DFT results

Calculations on the point defect Cu_W in WO3 [Pm-3m] (site fraction 1/8) with r2SCAN yield a length of lattice vector a of 3.800 Å, an avg. dopant–NN distance (6 neighbors) of 1.938 Å and a volumetric strain based on volume per atom of 0.286 %. Calculations on the point defect Fe_Co (next to 5 Si and 3 V) in VCo2Si3 [R3m] (site fraction 1/8) with r2SCAN yield a length of lattice vector a of 3.737 Å, a unit cell dimension c of 19.16 Å, an avg. dopant–NN distance (8 neighbors) of 2.305 Å and a volumetric strain based on volume per atom of 0.187 %. With r2SCAN, we obtain for WNi4 [I4/m] a length of lattice vector a of 5.689 Å, a unit cell dimension c of 3.517 Å, a D_calc of 12.21 g/cm3, a mean NN distance of 2.510 Å and a mean Ni–neighbor distance (12 nearest neighbors) of 2.524 Å. In the lab, it shows a = 5.73, c = 3.55 Å (body-centred tetragonal). Calculations on Sr substituting for Rb in RbGaH2 [Pnma] (1 in 16) with r2SCAN yield a length of lattice vector a of 7.458 Å, a unit-cell parameter b of 4.557 Å, a unit cell dimension c of 9.299 Å, an avg. dopant–NN distance (8 neighbors) of 2.780 Å and a volumetric strain based on volume per atom of -0.481 %. Calculations on the point defect Pb_Ga (site 1 of 2) in InGa2Al3Sb6 [Pm] (site fraction 1/8) with r2SCAN yield a length of lattice vector a of 6.259 Å, a unit-cell parameter b of 4.428 Å, a unit cell dimension c of 13.27 Å, an avg. dopant–NN distance (4 neighbors) of 2.942 Å and a volumetric strain based on volume per atom of 1.742 %. Calculations on Ru substituting for Ge in chalcopyrite CdGeAs2 [I-42d] (25% Ru) with HSE06 yield a length of lattice vector a of 5.954 Å, a unit cell dimension c of 11.29 Å, an avg. dopant–NN distance (4 neighbors) of 2.352 Å and a volumetric strain based on volume per atom of -1.250 %. Calculations on the point defect Al_In in Cu3In [C2/m] (site fraction 1/8) with r2SCAN yield a length of lattice vector a of 5.397 Å, a unit-cell parameter b of 5.392 Å, a unit cell dimension c of 7.950 Å, an avg. dopant–NN distance (12 neighbors) of 2.604 Å and a volumetric strain based on volume per atom of -1.525 %. Calculations on Ti11MoSe16 [Pm] with r2SCAN yield a length of lattice vector a of 9.760 Å, a unit-cell parameter b of 7.167 Å and a unit cell dimension c of 9.866 Å. With r2SCAN, we obtain for the point defect In_Si in Y2Pt4Ga3Si [P-4m2] (site fraction 1/4) a length of lattice vector a of 4.150 Å, a unit cell dimension c of 10.58 Å, an avg. dopant–NN distance (4 neighbors) of 2.675 Å and a volumetric strain based on volume per atom of 1.338 %. Calculations on CaIr2Sn2 [P4/nmm] with r2SCAN yield a length of lattice vector a of 4.400 Å, a unit cell dimension c of 11.06 Å, a D_calc of 10.26 g/cm3, a mean NN distance of 2.766 Å and a minimum interatomic distance of 2.608 Å. Calculations on the point defect Sb_Te (next to 2 Cd and 2 Zn) in CdZn3STe3 [Pmm2] (site fraction 1/12) with r2SCAN yield a length of lattice vector a of 4.189 Å, a unit-cell parameter b of 8.656 Å, a unit cell dimension c of 6.050 Å and a volumetric strain based on volume per atom of -0.415 %. Calculations on the point defect Al_Sn in Ba2TiSnO6 [Fm-3m] (site fraction 1/4) with PBEsol yield a length of lattice vector a of 8.058 Å, an avg. dopant–NN distance (6 neighbors) of 2.006 Å and a volumetric strain based on volume per atom of -1.688 %.